First-principles data

lanthanum chromate(V) in I4_1/a / MACE-MPA-0 (machine-learned potential) / bulk modulus: 119 GPa
Al4N3P in Pm / PBEsol / bulk modulus: 153 GPa
ordered V3Mo0.5W1.5 in Amm2 / PET-OMAD-S (machine-learned potential) / bulk modulus: 213 GPa
ordered In0.25Ga0.75As0.25Sb0.75 in R3m / PET-OMat-S (machine-learned potential) / bulk modulus: 43 GPa
Rh2Nb in Fd-3m / SG4 / bulk modulus: 264 GPa
SnRbAs in P3m1 / PBEsol / bulk modulus: 27 GPa
IrSbSe in Pmn2_1 / PBEsol / bulk modulus: 141 GPa
RuCu3 in Pm-3m / SevenNet-0 (machine-learned potential) / bulk modulus: 177 GPa
LuBa2PO6 in Fm-3m / PET-OMat-S (machine-learned potential) / bulk modulus: 155 GPa
RhIrMnW in I-4m2 / PBEsol (remark: not the ground state) / bulk modulus: 280 GPa
PbPdS4 in C2/m / LDA / bulk modulus: 67 GPa
Cu4RuTi3 in P4/mmm / MACE-MPA-0 (machine-learned potential) / bulk modulus: 153 GPa
La3In2Ga in P-3m1 / HSE06 / bulk modulus: 53 GPa
InCuZnZr in F-43m / PBEsol / bulk modulus: 116 GPa
ordered AlAs0.25Sb0.75 in Amm2 / PBEsol / bulk modulus: 57 GPa
Co2LiP2 in I4/mmm / SevenNet-l3i5 (machine-learned potential) / bulk modulus: 128 GPa
SnAlS2 in I4/mcm / MACE-MPA-0 (machine-learned potential) / bulk modulus: 34 GPa
GaAl2Sb3 in P3m1 / PET-OMAD-S (machine-learned potential) / bulk modulus: 48 GPa
CsSr2O6I in R3 / SevenNet-0 (machine-learned potential) / bulk modulus: 58 GPa
ordered Cd0.5Mg0.5Se0.5Te0.5 in I2_12_12_1 / PET-MAD-S 1.6+D3(BJ) (machine-learned potential) / bulk modulus: 43 GPa
scandium sesquiselenide in C2/m / LDA / bulk modulus: 63 GPa
AcK2SbSe4 in P2/m / PET-OMat-S (machine-learned potential) / bulk modulus: 31 GPa
Zn4BeSSe4 in R3m / PET-OMat-S (machine-learned potential) / bulk modulus: 61 GPa
Ru2LaSb2 in I4/mmm / PBEsol / bulk modulus: 122 GPa